Simulation summary

## epsilon-Cu$_{3}$Sn (space group Cmcm, orthorhombic), neutral copper vacancy, 8g (0.25, 0.88, 0.25), copper-rich growth
DFT-r2SCAN results
unrelaxed defect formation energy: 0.45 eV
net magnetic moment change Δμ: 0.0 μ_B